Simulation summary

1. H3CdSBr3 in P1: DFT-LDA E<sub>f</sub> -0.74 eV atom⁻¹